First-principles data

1. underdense amorphous InGaZnO4 of density 5.53 g/cm³, In atom (bonded to 6 O at 2.10 to 2.26 Å), no defects, quench #1: r2SCAN meta-GGA (remark: such values missed their lab check, which had only other elements; a learned potential made the glass) indium-115 quadrupolar coupling C_Q 186 MHz, quadrupole asymmetry parameter η 0.67